Simulation summary

Calculations on DyNiSb (F-43m) with r2SCAN yield a conduction-band density-of-states effective mass of 2.8 m_0, an effective density of states in the conduction band at 300 K of 1.2e+20 cm⁻³, a spacing of the two lowest CBs of 2.31 eV, an effective hole mass of 0.32 m_0, a valence-band density-of-states effective mass of 1.0 m_0 and a N_v at 300 K of 2.5e+19 cm⁻³.
With r2SCAN, we obtain for monoclinic KBe2InF8 (C2/m) a conduction-band density-of-states effective mass of 0.96 m_0, an effective density of states in the conduction band at 300 K of 2.4e+19 cm⁻³, a spacing of the two lowest CBs of 2.95 eV, an effective hole mass of 13 m_0, a valence-band density-of-states effective mass of 15 m_0 and a N_v at 300 K of 1.4e+21 cm⁻³.
Calculations on orthorhombic NaY(BH4)4 (Cmcm) with r2SCAN yield a conduction-band density-of-states effective mass of 2.0 m_0, an effective density of states in the conduction band at 300 K of 7.2e+19 cm⁻³, a spacing of the two lowest CBs of 0.00 eV, an effective hole mass of 4.7 m_0, a valence-band density-of-states effective mass of 12 m_0 and a N_v at 300 K of 1.1e+21 cm⁻³.
Calculations on trigonal CsSrAsBr6 (P312) with r²SCAN+rVV10 yield a conduction-band density-of-states effective mass of 2.6 m_0, an effective density of states in the conduction band at 300 K of 1e+20 cm⁻³, a spacing of the two lowest CBs of 0.17 eV, an effective hole mass of 15 m_0, a valence-band density-of-states effective mass of 16 m_0 and a N_v at 300 K of 1.6e+21 cm⁻³.